We ran r2SCAN on BeLiRbH4 [P21/m] and found that its energy offset between the first and second valence bands is 0.01 eV.
We ran r²SCAN+rVV10 on Ac2NdTl3Te6 [C2/m] and found that its energy offset between the first and second valence bands is 0.82 eV.
We ran r2SCAN on FrRhH4 [C2/c] and found that its energy offset between the first and second valence bands is 0.00 eV.
We ran r²SCAN+rVV10 on C18H16ClNO [P21] and found that its energy offset between the first and second valence bands is 0.00 eV.
We ran r2SCAN on Mg4GeSi [R-3m] and found that its energy offset between the first and second valence bands is 0.00 eV.
We ran r²SCAN+rVV10 on RaSe3 [P-421m] and found that its energy offset between the first and second valence bands is 0.00 eV.
When RbTbSe2 [R-3m] is calculated with r²SCAN+rVV10, the energy offset between the first and second valence bands is 0.00 eV.
When ScSbO4 [C2/c] is calculated with r2SCAN, the energy offset between the first and second valence bands is 0.20 eV.